Simulation summary

r2SCAN meta-GGA gives Y3Pd2Al(110) surface [P4/mmm] (film 7.3 angstroms in thickness) an electronic density of states near the Fermi level (within about 0.2 eV) of 0.574 states/eV per atom.
HISS gives Cu2Ge(001) surface [P4/nmm] (film 11.9 angstroms in thickness) (remark: doubtful: it includes the strain energy of another functional's geometry) a surface energy of 0.86 J/m2.
HSE06 hybrid DFT gives TlCdAsBr6(11-20) surface [P312] (film 3.5 angstroms in thickness) a calculated bandgap of 2.92 eV.
DFT (PBEsol) predicts that a (10-10) slab of TiTaAl (~8 Å thick, outermost Al replaced by Ga) has a vacuum work function of 3.99 eV.
HSE06 hybrid DFT gives a neutral palladium vacancy (V_Pd) (site 3 of 3) in Pd7B3 [P63mc] (Pd-rich environment, 40 atoms per supercell) (remark: doubtful: it includes the strain energy of another functional's geometry) an energy of formation of 1.72 eV.
DFT (PBEsol) gives TaMoSi(010) surface [Ima2] (film 9.0 angstroms in thickness) a surface energy of 3.18 J/m2.
r2SCAN+rVV10 gives the neutral hydrogen interstitial (H_i) in GeSi11 [R3] (Si-rich environment, 48 atoms per supercell) an energy of formation of 1.69 eV.
MACE-MPA-0+D3(BJ) (machine-learned potential) gives Ca2TiPb3O10 [P-1] an E_f of -2.02 eV/atom.
DFT-LDA predicts that a neutral bromine vacancy (V_Br) (next to 1 Pt) in Cs2PtHgBr6 [I4/mmm] (30-site supercell) has a total magnetic moment per cell of 0.983 Bohr magnetons and a maximum site-projected spin moment of 0.363 Bohr magnetons.
HSE12 gives lithium replacing silver (Li_Ag) in LaRhAgGa2 [Cmme] (1 in every 6 substituted) an electronic density of states near the Fermi level (within about 0.4 eV) of 0.397 states/eV per atom.
r2SCAN meta-GGA gives neutral antisite palladium on the silicon sublattice (Pd_Si) in SrMgPdSi2 [I-4m2] (25-site supercell) an electronic density of states near the Fermi level (within about 0.4 eV) of 0.365 states/eV per atom.
PET-MAD-S 1.6 (machine-learned potential) gives a neutral Ge-on-Si antisite in Ge4Si [C2/m] (30-atom cell, Si-rich) an energy of formation of 0.00 eV.
PBEsol+SOC predicts that hexagonal UPt3(0001) surface (film 7.4 angstroms in thickness) (remark: doubtful) has an electronic density of states near the Fermi level (within about 0.2 eV) of 1.724 states/eV per atom, a maximum site-projected spin moment of 1.262 Bohr magnetons and a max. abs. orbital moment on a single atom of 1.628 Bohr magnetons.
r2SCAN meta-GGA gives rhenium replacing tantalum (Re_Ta) in perovskite KTaO3 (1 in every 7 substituted) (remark: doubtful: two programs disagree under PBEsol) a substitution energy E_sub of 6.02 eV.
DFT (PBEsol) predicts that the (100) surface of Co2Ni8Zn [C2/m] (18.2 Å film) has an electronic density of states near the Fermi level (within about 0.2 eV) of 1.227 states/eV per atom, a spin polarisation near the Fermi level of -70.13 % and a maximum site-projected spin moment of 1.986 Bohr magnetons.
r2SCAN meta-GGA gives nickel replacing iridium (Ni_Ir) in Fe3Ir [P4/mmm] (1 in every 8 substituted) an electronic density of states near the Fermi level (within about 0.4 eV) of 0.479 states/eV per atom, a spin polarisation near the Fermi level of -40.19 %, a total magnetic moment per cell of 76.47 Bohr magnetons and a maximum site-projected spin moment of 3.095 Bohr magnetons.
SCAN+rVV10 predicts that LiAl4InS4Se4 [P-42m] has a CBM effective mass of 0.32 m_e.
HSE06 hybrid DFT predicts that SrPdAs(11-20) surface [P63/mmc] (film 8.5 angstroms in thickness) has an electronic density of states near the Fermi level (within about 0.2 eV) of 0.342 states/eV per atom.
DFT-LDA gives selenium replacing chlorine (Se_Cl) in a sheet of ZrBrCl (25% Se doping) (remark: doubtful) a total magnetic moment per cell of 0.000 Bohr magnetons and a maximum site-projected spin moment of 0.000 Bohr magnetons.
HSE06 hybrid DFT predicts that Pd3Ge(010) surface [Pnma] (film 3.9 angstroms in thickness) has a calculated bandgap of 0.00 eV.
r2SCAN meta-GGA predicts that CaHg2 [P6/mmm] has an atomic volume of 25.3 Å³ per atom.
HSE06 hybrid DFT predicts that chalcopyrite GaAlAs2(110) surface (film 14.0 angstroms in thickness) has a surface energy of 0.76 J/m2.
DFT (PBEsol) gives a neutral carbon vacancy (V_C) in Ga3SiCN3 [Pm] (32-site supercell) a total magnetic moment per cell of 1.998 Bohr magnetons and a maximum site-projected spin moment of 0.095 Bohr magnetons.
r2SCAN+D3(BJ) predicts that Ag substituting for Cu in Mg4CuO5 [I4/mmm] (1 in 5) has an electronic density of states near the Fermi level (within about 0.4 eV) of 0.097 states/eV per atom, a spin polarisation near the Fermi level of -49.56 %, a total magnetic moment per cell of 4.908 Bohr magnetons and a maximum site-projected spin moment of 0.713 Bohr magnetons.